Simulation summary

Cd$_3$S$_4$Zn (P$\bar{4}$3m) by Stillinger-Weber (force field) -> mixing enthalpy with respect to F$\bar{4}$3m ZnS and F$\bar{4}$3m CdS 16.88 meV atom⁻¹